Crystal & Case & Theory & Remark & Result \\
\hline
amorphous oxide with a metal composition of In:Ga:Zn = 4:2:3 & O atom (neighbours In at 2.10 Å (which has 5 O), Zn at 2.13 Å (4 O), In at 2.13 Å (6 O), In at 2.17 Å (5 O)), pristine structure from quench run 3, 1 eV line broadening, absolute energy scale set by the measured peak of ZnO & r2SCAN with a full core hole & such values missed their lab check; a learned potential made the glass & oxygen K-edge photoabsorption onset (defined by σ reaching 0.25 Mb) 531.62 eV; centroid energy of the O K-edge absorption spectrum between 528 and 548 eV 538.49 eV; O K-edge XAS peak position (1st of 3 peaks) 534.0 eV; energy of the 2nd of 3 peaks in the O K-edge XANES 538.7 eV; O K-edge photoabsorption peak location (no. 3 of 3) 542.8 eV \\
amorphous InGaZnO4 with a low mass density of 4.75 g cm⁻³ & O atom (neighbours Ga at 1.79 Å (which has 4 O), In at 2.09 Å (5 O), In at 2.21 Å (4 O); 2.82 Å from the defect) at an O vacancy (charge 0; the missing O was bonded to 1 In, 1 Ga and 1 Zn; nearest metals In at 1.5 Å, Zn at 1.7 Å, Ga at 2.7 Å, Zn at 2.9 Å and Zn at 3.5 Å), broadening of 1 eV, energy axis shifted so the ZnO peak matches experiment & r2SCAN with a full core hole & such values missed their lab check; a learned potential made the glass; includes a lasting rearrangement of the glass & oxygen K-edge photoabsorption onset (defined by σ reaching 0.25 Mb) 531.29 eV; centroid energy of the O K-edge absorption spectrum between 528 and 548 eV 538.40 eV; O K-edge XAS peak position (1st of 4 peaks) 533.4 eV; energy of the 2nd of 4 peaks in the O K-edge XANES 535.3 eV; O K-edge photoabsorption peak location (no. 3 of 4) 537.3 eV; position of the 4th of 4 absorption peaks at the O K edge 541.9 eV \\
amorphous oxide with a metal composition of In:Ga:Zn = 4:1:1 & O atom (neighbours In at 2.10 Å (which has 5 O), In at 2.19 Å (6 O), In at 2.27 Å (6 O), In at 2.33 Å (6 O)), pristine structure from quench run 2, 1 eV line broadening, absolute energy scale set by the measured peak of ZnO & r2SCAN with half a core hole & such values missed their lab check; a learned potential made the glass & oxygen K-edge photoabsorption onset (defined by σ reaching 0.25 Mb) 531.26 eV; centroid energy of the O K-edge absorption spectrum between 528 and 548 eV 538.24 eV; O K-edge XAS peak position (1st of 2 peaks) 533.3 eV; energy of the 2nd of 2 peaks in the O K-edge XANES 540.1 eV \\
amorphous oxide with a metal composition of In:Ga:Zn = 5:1:3 & O atom (neighbours Zn at 2.02 Å (which has 4 O), Zn at 2.06 Å (4 O), In at 2.20 Å (6 O)), pristine structure from quench run 3, 1 eV line broadening, absolute energy scale set by the measured peak of ZnO & r2SCAN with a full core hole & such values missed their lab check; a learned potential made the glass & oxygen K-edge photoabsorption onset (defined by σ reaching 0.25 Mb) 530.85 eV; centroid energy of the O K-edge absorption spectrum between 528 and 548 eV 538.22 eV; O K-edge XAS peak position (1st of 3 peaks) 533.1 eV; energy of the 2nd of 3 peaks in the O K-edge XANES 536.6 eV; O K-edge photoabsorption peak location (no. 3 of 3) 541.1 eV \\
amorphous oxide with a metal composition of In:Ga:Zn = 1:3:6 & O atom (neighbours Ga at 1.83 Å (which has 4 O), Zn at 2.05 Å (4 O), Zn at 2.20 Å (4 O), In at 2.24 Å (5 O); 3.28 Å from the defect) at an O vacancy (charge +2; the missing O was bonded to 1 Ga and 3 Zn; nearest metals Zn at 2.1 Å, Zn at 2.4 Å, Ga at 2.5 Å, Ga at 2.9 Å and Zn at 3.2 Å), broadening of 1 eV, energy axis shifted so the ZnO peak matches experiment & r2SCAN with half a core hole & such values missed their lab check; a learned potential made the glass; the structure isn't a minimum in HSE06; includes a lasting rearrangement of the glass & oxygen K-edge photoabsorption onset (defined by σ reaching 0.25 Mb) 531.94 eV; centroid energy of the O K-edge absorption spectrum between 528 and 548 eV 538.61 eV; O K-edge XAS peak position (1st of 2 peaks) 533.7 eV; energy of the 2nd of 2 peaks in the O K-edge XANES 536.5 eV \\
In2O3 (amorphous) & O atom (neighbours In at 2.16 Å (which has 5 O), In at 2.16 Å (5 O), In at 2.23 Å (5 O), In at 2.28 Å (5 O); 2.29 Å from the defect) at an O vacancy (charge +2; the missing O was bonded to 4 In; nearest metals In at 2.2 Å, In at 2.4 Å, In at 2.4 Å, In at 2.7 Å and In at 4.0 Å), broadening of 1 eV, energy axis shifted so the ZnO peak matches experiment & r2SCAN with a full core hole & such values missed their lab check; a learned potential made the glass & oxygen K-edge photoabsorption onset (defined by σ reaching 0.25 Mb) 531.65 eV; centroid energy of the O K-edge absorption spectrum between 528 and 548 eV 538.25 eV; O K-edge XAS peak position (1st of 2 peaks) 533.6 eV; energy of the 2nd of 2 peaks in the O K-edge XANES 539.3 eV \\
amorphous oxide with a metal composition of In:Ga:Zn = 2:1:1 & O atom (neighbours Zn at 1.89 Å (which has 4 O), Zn at 1.96 Å (4 O), In at 2.09 Å (5 O), Zn at 2.19 Å (5 O); 2.5 Å from the defect) at an O vacancy (charge +2; the missing O was bonded to 3 In and 1 Zn; nearest metals In at 2.1 Å, In at 2.4 Å, Zn at 2.5 Å, In at 2.8 Å and Zn at 3.1 Å), broadening of 1 eV, energy axis shifted so the ZnO peak matches experiment & LAK with a full core hole on r2SCAN geometries & such values missed their lab check; a learned potential made the glass; includes a lasting rearrangement of the glass & oxygen K-edge photoabsorption onset (defined by σ reaching 0.25 Mb) 531.74 eV; centroid energy of the O K-edge absorption spectrum between 528 and 548 eV 538.65 eV; O K-edge XAS peak position (1st of 5 peaks) 534.1 eV; energy of the 2nd of 5 peaks in the O K-edge XANES 537.1 eV; O K-edge photoabsorption peak location (no. 3 of 5) 540.8 eV; position of the 4th of 5 absorption peaks at the O K edge 544.6 eV \\
amorphous In-Ga-Zn oxide (In:Ga:Zn = 3:1:1) & O atom (neighbours In at 2.06 Å (which has 7 O), In at 2.09 Å (6 O), In at 2.15 Å (5 O)), defect-free, quenched sample 1, 1 eV broadening, energy scale calibrated to ZnO's measured peak & r2SCAN with a full core hole & such values missed their lab check; a learned potential made the glass & oxygen K-edge photoabsorption onset (defined by σ reaching 0.25 Mb) 531.01 eV; centroid energy of the O K-edge absorption spectrum between 528 and 548 eV 538.28 eV; O K-edge XAS peak position (1st of 3 peaks) 532.9 eV; energy of the 2nd of 3 peaks in the O K-edge XANES 537.9 eV; O K-edge photoabsorption peak location (no. 3 of 3) 540.5 eV \\
Ga2O3 (amorphous) & O atom (neighbours Ga at 1.77 Å (which has 4 O), Ga at 1.94 Å (3 O), Ga at 1.95 Å (6 O); 3.23 Å from the defect) at an O vacancy (charge 0; the missing O was bonded to 3 Ga; nearest metals Ga at 1.7 Å, Ga at 1.9 Å, Ga at 3.1 Å, Ga at 3.2 Å and Ga at 3.7 Å), broadening of 1 eV, energy axis shifted so the ZnO peak matches experiment & r2SCAN with a full core hole & such values missed their lab check; a learned potential made the glass; includes a lasting rearrangement of the glass & oxygen K-edge photoabsorption onset (defined by σ reaching 0.25 Mb) 532.61 eV; centroid energy of the O K-edge absorption spectrum between 528 and 548 eV 539.15 eV; O K-edge XAS peak position (1st of 3 peaks) 535.3 eV; energy of the 2nd of 3 peaks in the O K-edge XANES 537.9 eV; O K-edge photoabsorption peak location (no. 3 of 3) 545.9 eV \\
amorphous oxide with a metal composition of In:Ga:Zn = 2:1:2 & O atom (neighbours Ga at 1.95 Å (which has 4 O), Zn at 2.09 Å (4 O), In at 2.13 Å (5 O), In at 2.28 Å (6 O); 2.47 Å from the defect) at an O vacancy (charge +2; the missing O was bonded to 3 In; nearest metals In at 2.2 Å, In at 2.9 Å, In at 3.0 Å, Zn at 3.1 Å and Ga at 3.6 Å), broadening of 1 eV, energy axis shifted so the ZnO peak matches experiment & LAK with a full core hole on r2SCAN geometries & such values missed their lab check; a learned potential made the glass & oxygen K-edge photoabsorption onset (defined by σ reaching 0.25 Mb) 531.97 eV; centroid energy of the O K-edge absorption spectrum between 528 and 548 eV 538.19 eV; O K-edge XAS peak position (1st of 2 peaks) 534.7 eV; energy of the 2nd of 2 peaks in the O K-edge XANES 537.7 eV \\
amorphous In-Zn oxide (In:Zn = 1:1) & O atom (of those within 4 Å) whose 1s level changes most at an O vacancy (charge +2) & LAK with a full core hole on r2SCAN geometries & such values missed their lab check; a learned potential made the glass; some sites aren't minima in HSE06; some sites include a lasting rearrangement of the glass & mean O K-edge absorption onset over 16 sites (cross-section threshold 0.25 Mb, 1 eV broadening, calibrated to the measured ZnO peak) 531.32 eV; O K-edge XAS leading-edge position at a cross section of 0.25 Mb, minimum over 16 absorbing sites, with 1 eV broadening and energies calibrated to the measured ZnO peak 530.72 eV; highest site-resolved O K-edge NEXAFS onset (16 sites, threshold of 0.25 Mb, spectra broadened by 1 eV and calibrated to the experimental peak of ZnO) 531.91 eV; site-to-site variation in the oxygen K-edge onset (1σ, 16 sites) 0.33 eV; ⟨E_onset⟩ of O K-edge XAS over the 6 sites bound to 2 In and 2 Zn (σ = 0.25 Mb, 1 eV smearing, energy scale set by the measured ZnO peak) 531.43 eV; ⟨E_onset⟩ of O K-edge XAS over the 4 sites bound to 3 In and 1 Zn (σ = 0.25 Mb, 1 eV smearing, energy scale set by the measured ZnO peak) 531.42 eV \\
amorphous oxide with a metal composition of In:Ga:Zn = 1:2:1 & O atom (neighbours Zn at 1.89 Å (which has 4 O), Ga at 1.90 Å (5 O), In at 2.26 Å (6 O), In at 2.29 Å (6 O)), defect-free melt-quenched model 2, after rearrangement to a lower-energy configuration, 1 eV broadening, energies calibrated against the measured peak of ZnO & r2SCAN with a full core hole & such values missed their lab check; a learned potential made the glass & oxygen K-edge photoabsorption onset (defined by σ reaching 0.25 Mb) 532.16 eV; centroid energy of the O K-edge absorption spectrum between 528 and 548 eV 538.73 eV; O K-edge XAS peak position (1st of 4 peaks) 534.4 eV; energy of the 2nd of 4 peaks in the O K-edge XANES 537.5 eV; O K-edge photoabsorption peak location (no. 3 of 4) 539.3 eV; position of the 4th of 4 absorption peaks at the O K edge 543.7 eV \\
amorphous In-Zn oxide (In:Zn = 1:3) & O atom (of those within 4 Å) whose 1s level changes most at an O vacancy (charge +2) & LAK with a full core hole on r2SCAN geometries & such values missed their lab check; a learned potential made the glass; some sites include a lasting rearrangement of the glass & onset energy E_onset of the O K absorption edge at 0.25 Mb (average of the 3 sites with a first coordination shell of 4 Zn, 1 eV broadening, calibrated against the measured ZnO peak) 531.30 eV; centre of gravity of the oxygen K-edge absorption spectrum over 528–548 eV, with 1 eV broadening and calibration to the measured peak of ZnO, averaged across 16 sites 538.44 eV; lowest O K-edge XAS centroid among 16 sites (528–548 eV window, 1 eV broadening, aligned to the experimental peak of ZnO) 537.94 eV; centroid energy E_c of the O K-edge X-ray absorption spectrum (integration window 528–548 eV, 1 eV broadening, measured ZnO peak as energy calibrant, largest value for 16 sites) 538.84 eV; 1σ width of the distribution of O K-edge spectral centroids over 16 absorbing sites 0.25 eV; intensity-weighted mean energy of the O K-edge absorption from 528 to 548 eV, averaged over the 4 sites bonded to 2 indium and 2 zinc atoms, with 1 eV broadening and calibration to the measured peak of ZnO 538.24 eV \\
amorphous oxide with a metal composition of In:Ga:Zn = 1:1:2 & O atom (neighbours Zn at 1.83 Å (which has 3 O), Ga at 1.85 Å (4 O), Zn at 1.95 Å (5 O); 3.48 Å from the defect) at an O vacancy (charge +2; the missing O was bonded to 1 Ga and 2 Zn; nearest metals Zn at 2.4 Å, Zn at 2.5 Å, Ga at 3.0 Å, Zn at 3.6 Å and Zn at 3.6 Å), broadening of 1 eV, energy axis shifted so the ZnO peak matches experiment & r2SCAN with half a core hole & such values missed their lab check; a learned potential made the glass & oxygen K-edge photoabsorption onset (defined by σ reaching 0.25 Mb) 531.86 eV; centroid energy of the O K-edge absorption spectrum between 528 and 548 eV 539.17 eV; O K-edge XAS peak position (1st of 2 peaks) 537.8 eV; energy of the 2nd of 2 peaks in the O K-edge XANES 544.9 eV \\
amorphous oxide with a metal composition of In:Ga:Zn = 2:2:1 & O atom (of a hydroxyl; neighbours Ga at 1.96 Å (which has 5 O), In at 2.37 Å (5 O), In at 2.40 Å (6 O); H at 0.976 Å; 0.98 Å from the defect) at interstitial H (charge +1; as a hydroxyl; nearest metals Ga at 2.4 Å, In at 2.6 Å, In at 2.7 Å, In at 3.0 Å and Ga at 3.3 Å), broadening of 1 eV, energy axis shifted so the ZnO peak matches experiment & LAK with a full core hole on r2SCAN geometries & such values missed their lab check; a learned potential made the glass; includes a lasting rearrangement of the glass & oxygen K-edge photoabsorption onset (defined by σ reaching 0.25 Mb) 533.61 eV; centroid energy of the O K-edge absorption spectrum between 528 and 548 eV 539.31 eV; O K-edge XAS peak position (1st of 3 peaks) 536.4 eV; energy of the 2nd of 3 peaks in the O K-edge XANES 540.4 eV; O K-edge photoabsorption peak location (no. 3 of 3) 546.2 eV \\
amorphous oxide with a metal composition of In:Ga:Zn = 1:3:2 & O atom (neighbours Ga at 1.81 Å (which has 4 O), Zn at 1.93 Å (4 O), In at 2.09 Å (5 O)), pristine structure from quench run 4, 1 eV line broadening, absolute energy scale set by the measured peak of ZnO & LAK with a full core hole on r2SCAN geometries & such values missed their lab check; a learned potential made the glass & oxygen K-edge photoabsorption onset (defined by σ reaching 0.25 Mb) 532.17 eV; centroid energy of the O K-edge absorption spectrum between 528 and 548 eV 538.83 eV; O K-edge XAS peak position (1st of 3 peaks) 536.2 eV; energy of the 2nd of 3 peaks in the O K-edge XANES 542.1 eV; O K-edge photoabsorption peak location (no. 3 of 3) 547.0 eV \\